DFT results

When SrNi2Al5 (Immm) is calculated with DFT (r2SCAN), the color coordinate L* is 76, the a* (CIELAB colour) is -2, the b* (CIELAB color) is 0.00 and the C*ab is 2.
We ran r²SCAN+rVV10 on Y2PI2 (P-3m1) and found that its color coordinate L* is 54, its a* (CIELAB colour) is -5, its b* (CIELAB color) is -16 and its C*ab is 16.
When Ni2BiS (Pmma) is calculated with r²SCAN+rVV10, the color coordinate L* is 73, the a* (CIELAB colour) is -3, the b* (CIELAB color) is 6 and the C*ab is 7.
We ran DFT (r2SCAN) on BaPdIn3 (I4mm) and found that its color coordinate L* is 81, its a* (CIELAB colour) is 4, its b* (CIELAB color) is 13 and its C*ab is 14.